Computed values

With r2SCAN+rVV10, we obtain for wurtzite AlN doped with 33.3% Y on the cation sites ((0001) thin film under -1% biaxial strain, one quasirandom Al$_{32}$Y$_{16}$N$_{48}$ supercell) a mean Born effective charge of Al (perpendicular to c) of 2.61 e, a mean Born effective charge of Al (along c) of 2.71 e, a mean Born effective charge of Y (perpendicular to c) of 3.21 e, a mean Born effective charge of Y (along c) of 3.33 e, a mean Born effective charge of N (perpendicular to c) of -2.81 e and a mean Born effective charge of N (along c) of -2.92 e.

With r2SCAN+rVV10, we obtain for (Al, Nb) co-doped monoclinic HfO$_2$ (P21/c) with 6.25% Al and 6.25% Nb on the cation sites (film constrained in plane to the (001) net of the polar phase, biaxially strained by +2%, own lowest-energy orientation, alloy modeled by one Hf$_{28}$Al$_2$Nb$_2$O$_{64}$ SQS) a mean Born effective charge of Al of 3.48 e, a mean Born effective charge of Hf of 5.14 e, a mean Born effective charge of Nb of 6.19 e and a mean Born effective charge of O of -2.55 e.

Calculations on Mg and Si co-doped wurtzite AlN (8.33% and 8.33% of cation sites, respectively) ((0001) thin film under +3% biaxial strain, one quasirandom Al$_{40}$Mg$_4$Si$_4$N$_{48}$ supercell) with r2SCAN+rVV10 yield a mean Born effective charge of Al (perpendicular to c) of 2.55 e, a mean Born effective charge of Al (along c) of 2.74 e, a mean Born effective charge of Mg (perpendicular to c) of 1.81 e, a mean Born effective charge of Mg (along c) of 2.00 e, a mean Born effective charge of Si (perpendicular to c) of 3.09 e and a mean Born effective charge of Si (along c) of 3.26 e.

With r2SCAN+rVV10, we obtain for Al-doped monoclinic Hf$_{0.5}$Zr$_{0.5}$O$_2$ (P21/c) with Al on 18.8% of cation sites and charge-compensating vacancies on 4.69% of O sites (relaxed lattice parameters and positions (zero stress), one Hf$_{13}$Zr$_{13}$Al$_6$O$_{61}$ SQS, no configurational averaging) a mean Born effective charge of Al of 3.22 e, a mean Born effective charge of Hf of 5.04 e, a mean Born effective charge of Zr of 5.11 e and a mean Born effective charge of O of -2.48 e.

Calculations on wurtzite AlN with Sc on 25% of the cation sites ((0001) film at 0% biaxial strain, one quasi-random Al36Sc12N48 cell) with r2SCAN+rVV10 yield a mean Born effective charge of Al (perpendicular to c) of 2.61 e, a mean Born effective charge of Al (along c) of 2.73 e, a mean Born effective charge of Sc (perpendicular to c) of 2.98 e, a mean Born effective charge of Sc (along c) of 3.24 e, a mean Born effective charge of N (perpendicular to c) of -2.70 e and a mean Born effective charge of N (along c) of -2.86 e.

Calculations on Ca and Ta co-doped wurtzite AlN (16.7% and 8.33% of cation sites, respectively) (relaxed lattice parameters and positions (zero stress), one Al$_{36}$Ca$_8$Ta$_4$N$_{48}$ SQS, no configurational averaging) with r2SCAN+rVV10 yield a mean Born effective charge of Al (perpendicular to c) of 2.62 e, a mean Born effective charge of Al (along c) of 2.73 e, a mean Born effective charge of Ca (perpendicular to c) of 2.17 e, a mean Born effective charge of Ca (along c) of 2.22 e, a mean Born effective charge of Ta (perpendicular to c) of 3.67 e and a mean Born effective charge of Ta (along c) of 4.13 e.

Calculations on wurtzite AlN with Be on 16.7% of the cation sites and Hf on 16.7% of the cation sites (stress-free, one quasi-random Al32Be8Hf8N48 cell) with r2SCAN+rVV10 yield a mean Born effective charge of Al (perpendicular to c) of 2.61 e, a mean Born effective charge of Al (along c) of 2.77 e, a mean Born effective charge of Be (perpendicular to c) of 1.85 e, a mean Born effective charge of Be (along c) of 1.88 e, a mean Born effective charge of Hf (perpendicular to c) of 3.57 e and a mean Born effective charge of Hf (along c) of 4.26 e.

With r2SCAN+rVV10, we obtain for wurtzite AlN with Be on 25% of the cation sites and Ge on 25% of the cation sites (stress-free, one quasi-random Al24Be12Ge12N48 cell) a mean Born effective charge of Al (perpendicular to c) of 2.58 e, a mean Born effective charge of Al (along c) of 2.71 e, a mean Born effective charge of Be (perpendicular to c) of 1.80 e, a mean Born effective charge of Be (along c) of 1.86 e, a mean Born effective charge of Ge (perpendicular to c) of 3.02 e and a mean Born effective charge of Ge (along c) of 3.26 e.

Calculations on (Al, Ta)-codoped t-ZrO$_2$ (P42/nmc) with dopants on 6.25% and 6.25% of cation sites, respectively (film constrained in plane to the (001) net of the polar phase, biaxially strained by +2%, own lowest-energy orientation, alloy modeled by one Zr$_{28}$Al$_2$Ta$_2$O$_{64}$ SQS) with r2SCAN+rVV10 (remark: the tetragonal cell is distorted, and is tetragonal only on average) yield a mean Born effective charge of Al of 3.27 e, a mean Born effective charge of Zr of 5.31 e, a mean Born effective charge of Ta of 6.16 e and a mean Born effective charge of O of -2.62 e.

Calculations on wurtzite Al$_{0.75}$Sc$_{0.25}$N doped with 8.33% B on the cation sites ((0001) thin film under -1% biaxial strain, one quasirandom Al$_{32}$Sc$_{12}$B$_4$N$_{48}$ supercell) with r2SCAN+rVV10 yield a mean Born effective charge of Al (perpendicular to c) of 2.61 e, a mean Born effective charge of Al (along c) of 2.75 e, a mean Born effective charge of B (perpendicular to c) of 2.19 e, a mean Born effective charge of B (along c) of 2.68 e, a mean Born effective charge of Sc (perpendicular to c) of 3.07 e and a mean Born effective charge of Sc (along c) of 3.22 e.

With r2SCAN+rVV10, we obtain for wurtzite Al$_{0.67}$Sc$_{0.33}$N doped with 8.33% B on the cation sites ((0001) thin film under +2% biaxial strain, one quasirandom Al$_{28}$Sc$_{16}$B$_4$N$_{48}$ supercell) a mean Born effective charge of Al (perpendicular to c) of 2.65 e, a mean Born effective charge of Al (along c) of 2.82 e, a mean Born effective charge of Sc (perpendicular to c) of 3.09 e, a mean Born effective charge of Sc (along c) of 3.45 e, a mean Born effective charge of B (perpendicular to c) of 2.37 e and a mean Born effective charge of B (along c) of 2.51 e.

Calculations on Sr and Ge co-doped wurtzite AlN (4.17% and 4.17% of cation sites, respectively) (relaxed lattice parameters and positions (zero stress), one Al$_{44}$Sr$_2$Ge$_2$N$_{48}$ SQS, no configurational averaging) with r2SCAN+rVV10 yield a mean Born effective charge of Al (perpendicular to c) of 2.55 e, a mean Born effective charge of Al (along c) of 2.70 e, a mean Born effective charge of Sr (perpendicular to c) of 2.32 e, a mean Born effective charge of Sr (along c) of 2.30 e, a mean Born effective charge of Ge (perpendicular to c) of 3.01 e and a mean Born effective charge of Ge (along c) of 3.21 e.

Calculations on polar orthorhombic (Pca21) HfO2 with Al on 6.25% of the cation sites and compensating vacancies on 1.56% of the O sites ((111) film at +2% biaxial strain, one quasi-random Hf30Al2O63 cell) with r2SCAN+rVV10 yield a mean Born effective charge of Al of 3.37 e, a mean Born effective charge of Hf of 5.15 e and a mean Born effective charge of O of -2.56 e.

Calculations on wurtzite-structure AlN with 6.25% cation-site occupancy by silicon and 2.08% charge-compensating metal-site vacancies ((0001) thin film under 0% biaxial strain, one quasirandom Al$_{44}$Si$_3$N$_{48}$ supercell) with r2SCAN+rVV10 yield a mean Born effective charge of Al (perpendicular to c) of 2.54 e, a mean Born effective charge of Al (along c) of 2.70 e, a mean Born effective charge of Si (perpendicular to c) of 3.08 e, a mean Born effective charge of Si (along c) of 3.16 e, a mean Born effective charge of N (perpendicular to c) of -2.52 e and a mean Born effective charge of N (along c) of -2.67 e.

With r2SCAN+rVV10, we obtain for wurtzite Al0.67Sc0.33N with B on 12.5% of the cation sites (stress-free, one quasi-random Al26Sc16B6N48 cell) a mean Born effective charge of Al (perpendicular to c) of 2.64 e, a mean Born effective charge of Al (along c) of 2.77 e, a mean Born effective charge of Sc (perpendicular to c) of 3.17 e, a mean Born effective charge of Sc (along c) of 3.38 e, a mean Born effective charge of B (perpendicular to c) of 2.46 e and a mean Born effective charge of B (along c) of 2.14 e.

Calculations on wurtzite AlN with Sc on 37.5% of the cation sites (stress-free, one quasi-random Al30Sc18N48 cell) with r2SCAN+rVV10 yield a mean Born effective charge of Al (perpendicular to c) of 2.65 e, a mean Born effective charge of Al (along c) of 2.79 e, a mean Born effective charge of Sc (perpendicular to c) of 3.00 e, a mean Born effective charge of Sc (along c) of 3.22 e, a mean Born effective charge of N (perpendicular to c) of -2.78 e and a mean Born effective charge of N (along c) of -2.95 e.